With r2SCAN+rVV10, we obtain for one Ar atom on free-standing monolayer 1H-WS2 with two S vacancies, one in each face and as close as they can be (at the penetration transition state) (remark: bonds of the sheet break open; new bonds form within the sheet; an electronic state is unsure) a theoretical gap between the filled and empty levels at Γ (in a periodic sheet of 79 atoms) of 0.51 eV.

Calculations on one He atom on free-standing monolayer 1H-MoS2 with two S vacancies, one in each face and as close as they can be (at the penetration transition state) with HSE06-D3(BJ) on r2SCAN+rVV10 geometries (remark: bonds of the sheet break open) yield a theoretical gap between the filled and empty levels at Γ (in a periodic sheet of 79 atoms) of 1.22 eV.